Task: estimate the optB88-vdW//r2SCAN+rVV10 result for the reaction Hf(MeCp)2Me(OMe) → Hf(MeCp)2(OMe)* + Me* (Hf(MeCp)2Me(OMe) = methoxo(methyl)bis(methylcyclopentadienyl)hafnium) at a full inhibitor layer of butanethiol (bound by BuSH → C4H9S* + ½ H2; 6.1 per nm²) on bare Cu(111) (1.48 nm² cell) (remark: not checked against measurements; a surface atom is drawn up, over an unknown barrier; from a constrained structure, not a true saddle).
Answer: ETS relative to the separated reactants 2.11 eV, activation barrier from the adsorbed state 2.88 eV and inhibitor-induced shift in transition-state energy (inhibited minus uninhibited surface, each at its best site) 2.51 eV

Task: estimate the r2SCAN+rVV10 result for the reaction O-H* + Hf(NMe2)4 → O-Hf(NMe2)3* + HNMe2 (Hf(NMe2)4 = tetrakis(dimethylamido)hafnium) at a full inhibitor layer of acetic acid (bound by AcOH + OH* → C2H3O2* + H2O; 4.5 per nm²), less one molecule per cell, on m-ZrO2(-111) hydroxylated with 4.5 bridging OH nm⁻² (1.33 nm² cell) (remark: not checked against measurements; from a constrained structure, not a true saddle).
Answer: ETS relative to the separated reactants -1.12 eV and inhibitor-induced shift in transition-state energy (inhibited minus uninhibited surface, each at its best site) 1.35 eV

Q: What does r2SCAN+rVV10 give for the reaction O-H* + HfI4 → O-HfI3* + HI at a full inhibitor layer of acetylacetone (enol) (bound by Hacac + OH* → C5H7O2* + H2O; 3.3 per nm²) on a-HfO2 (6.7 OH/nm²) (1.19 nm² cell) (remark: not checked against measurements; a surface atom is drawn up, over an unknown barrier; an unconfirmed saddle; one patch of a glass that a learned potential made)?
A: The ETS relative to the separated reactants is 0.69 eV, the activation barrier from the adsorbed state is 1.26 eV and the inhibitor-induced shift in transition-state energy (inhibited minus uninhibited surface, each at its best site) is 2.83 eV.

Task: estimate the ωB97M-V//r2SCAN+rVV10 result for the reaction N-H* + Hf(OiPr)4 → N-Hf(OiPr)3* + iPrOH (Hf(OiPr)4 = tetraisopropoxohafnium) at a full inhibitor layer of acetylacetone (enol) (bound by Hacac + NH2* → C5H7O2* + NH3; 3.4 per nm²) on amorphous Si3N4 with 4.3 NH2 and 4.3 NH per nm² (1.16 nm² cell) (remark: not checked against measurements; from a constrained structure, not a true saddle; its edge-sharing tetrahedra may be unusually reactive; one patch of a glass that a learned potential made; the slab has a lower form).
Answer: ETS relative to the separated reactants 3.88 eV and inhibitor-induced shift in transition-state energy (inhibited minus uninhibited surface, each at its best site) 5.10 eV